At the DFT-HSE06 level, CdF12Sb2 (space group P-1) shows a calculated least direct gap of 6.57 eV, a calculated band gap with spin-orbit coupling of 6.53 eV and a calculated least direct gap with spin-orbit coupling of 6.57 eV.
According to DFT-HSE06, Ac3Al2O9Ti (space group C2/m) has a calculated least direct gap of 2.34 eV and a calculated band gap with spin-orbit coupling of 2.23 eV.
According to DFT-HSE06, Li2CuBr3 (space group Imm2) has a calculated least direct gap of 3.81 eV and a calculated band gap with spin-orbit coupling of 3.80 eV.
According to DFT-HSE06, Ge2Nb2Ru3 (space group R3m) has a calculated least direct gap of 1.42 eV and a calculated band gap with spin-orbit coupling of 0.68 eV.
At the DFT-HSE06 level, InSbBr6 (space group C2) shows a calculated least direct gap of 3.35 eV, a calculated band gap with spin-orbit coupling of 2.81 eV and a calculated least direct gap with spin-orbit coupling of 3.25 eV.
At the DFT-HSE06 level, CrTeS4 (space group P2/m) shows a calculated least direct gap of 0.75 eV.
At the DFT-HSE06 level, O4TiV2 (space group Fd-3m) shows a calculated least direct gap of 2.15 eV.
According to DFT-HSE06, Br6K2LiSb (space group R-3) has a calculated least direct gap of 3.56 eV, a calculated band gap with spin-orbit coupling of 3.18 eV and a calculated least direct gap with spin-orbit coupling of 3.47 eV.
According to DFT-HSE06, CuKS4U (space group P-1) has a calculated least direct gap of 1.51 eV.
At the GW (G0W0 from r²SCAN) level, Al6Ca4O12Te (space group I-43m) shows a calculated least direct gap of 5.49 eV, a quasiparticle weight at valence top of 0.81, a quasiparticle weight at conduction bottom of 0.85, a calculated band gap with spin-orbit coupling of 5.30 eV and a calculated least direct gap with spin-orbit coupling of 5.30 eV.
According to DFT-HSE06, Cl5CsIn4 (space group C2/m) has a calculated least direct gap of 2.66 eV and a calculated band gap with spin-orbit coupling of 2.58 eV.
According to DFT-r2SCAN, F6GaRb2Tl (space group Fm-3m) has a calculated least direct gap of 5.47 eV and a calculated band gap with spin-orbit coupling of 4.76 eV.
According to r²SCAN+rVV10, C30H14CuF8O4 (space group P-1) has a calculated least direct gap of 2.17 eV.
At the DFT-HSE06 level, FeMg6O8 (space group Fm-3m) shows a calculated least direct gap of 3.39 eV.
According to r²SCAN+rVV10, Br6CdKSb (space group P312) has a calculated least direct gap of 3.15 eV and a calculated band gap with spin-orbit coupling of 2.87 eV.
According to DFT-HSE06, C22H28N2O2S2 (space group C2) has a calculated least direct gap of 4.35 eV and a calculated band gap with spin-orbit coupling of 4.22 eV.